YMnSi (space group Pnma) by DFT (r2SCAN) -> cell volume per atom 19 Å3/atom
CdSiAsP (space group I2₁2₁2₁, No. 24) by r²SCAN+rVV10 -> cell volume per atom 22 Å3/atom
LiInI₄O₁₂ (space group P-1, No. 2) by r²SCAN+rVV10 -> cell volume per atom 15 Å3/atom
GaZn₃Pt₄ (space group I4/mmm, No. 139) by DFT (r2SCAN) -> cell volume per atom 14 Å3/atom